Simulation summary

When Ti replacing vanadium in V2AlC (vanadium aluminum carbide) (space group P63/mmc) is calculated with DFT-r2SCAN, the Ti magnetic moment is 0 μB, the relaxation volume is 3.3 Å3 and the d_min(Ti-C) is 2.07 angstrom.